Calculated properties

Formula & Symmetry & System & Functional & Result & experimental value \\
\hline
AlSb & - & uniaxial [111] strain of -2% & GW (G₀W₀@PBE) & calculated lowest direct band-gap energy E$_{dir}$ 1.910 eV & unstrained AlSb (zincblende, F-43m): smallest direct gap = 2.39 eV (at zone centre, extrapolated to 0 K) \\
Li$_{4}$SnS$_{3}$O & Cmc2$_{1}$, no. 36 & - & DFT (PBE) & formation energy per atom -1.22 eV atom⁻¹ & - \\
La$_{2}$LuAlO$_{6}$ & Cm, no. 8 & - & HSE06@PBE & calculated energy band gap 4.80 eV & - \\
Sn3CO8 & Cmmm & - & r2SCAN meta-GGA & calculated energy band gap 0.25 eV & - \\